DFT results

## Ti8Fe2ZnCd (I4/mmm), +1.5% uniaxial strain along [001]
TASK results
DOS within ~0.4 eV of E$_{F}$: 0.613 states/eV per atom

## Ga$_{6}$N$_{2}$P$_{3}$As (P3m1), +2% biaxial strain in the (0001) plane
DFT (r2SCAN) results
DOS within ~0.4 eV of E$_{F}$: 0.046 states/eV per atom
energy difference ΔE with respect to the unstrained lattice: 9.034 meV atom⁻¹
avg. in-plane stress (+ = tension): 3.977 GPa

## Hf$_{3}$Rh$_{6}$Zn$_{2}$Ga (Immm), at 10 GPa
hybrid DFT (HSE06) results
DOS within ~0.4 eV of E$_{F}$: 0.311 states/eV per atom

## ordered PtS$_{0.75}$Se$_{0.5}$Te$_{0.75}$ (P3m1)
rVV10 results
remark: doubtful
DOS within ~0.4 eV of E$_{F}$: 0.553 states/eV per atom

## Ag$_{5}$Ge (Amm2)
hybrid DFT (HSE06) results
DOS within ~0.4 eV of E$_{F}$: 0.292 states/eV per atom

## NbSnS2Se2 (P-1)
r2SCAN+D3(BJ) results
DOS within ~0.4 eV of E$_{F}$: 0.344 states/eV per atom
highest zone-center phonon frequency of the computed cell: 306.9 1/cm

## Sc$_{2}$NiZn (P4/mmm)
LDA (VWN) results
DOS within ~0.4 eV of E$_{F}$: 0.730 states/eV per atom

## Ta$_{3}$PdZn$_{2}$ (P4/mmm)
DFT (r2SCAN) results
DOS within ~0.4 eV of E$_{F}$: 0.799 states/eV per atom
highest zone-center phonon frequency of the computed cell: 215.2 1/cm

## CGe$_{2}$Pb$_{3}$Si$_{2}$ (Cm)
hybrid DFT (HSE06) results
DOS within ~0.4 eV of E$_{F}$: 0.070 states/eV per atom
ΔH$_{mix}$ relative to CGe$_{2}$Si$_{5}$ (I$\bar{4}$2m) and CGe$_{2}$Pb$_{5}$ (I$\bar{4}$2m): 138.5 meV atom⁻¹

## Nb$_{3}$Mo$_{2}$ (Fmmm)
DFT (LDA) results
DOS within ~0.4 eV of E$_{F}$: 0.852 states/eV per atom

## ordered La$_{3}$PSe$_{1.5}$S$_{0.5}$ (C2)
r2SCAN+D4+SOC results
DOS within ~0.4 eV of E$_{F}$: 0.461 states/eV per atom

## Sc9Hf2Zr (Immm)
TM results
DOS within ~0.4 eV of E$_{F}$: 1.576 states/eV per atom

## Sr8IrRu3 (Pm-3m)
hybrid DFT (HSE06) results
DOS within ~0.4 eV of E$_{F}$: 0.435 states/eV per atom
G$_{H}$: 14.75 GPa
VRH Young's modulus: 38.87 GPa
highest zone-center phonon frequency of the computed cell: 158.1 1/cm
isotropic Poisson ratio (VRH): 0.317
polycrystalline longitudinal sound velocity: 3.235 km s⁻¹

## HfTa$_{3}$Rh$_{4}$ (Cm)
optB88-vdW results
DOS within ~0.4 eV of E$_{F}$: 0.763 states/eV per atom

## HfWSi (Pnma)
DFT (PBEsol) results
DOS within ~0.4 eV of E$_{F}$: 0.402 states/eV per atom

## TiAlMoNi (Cmm2)
SG4 results
DOS within ~0.4 eV of E$_{F}$: 0.866 states/eV per atom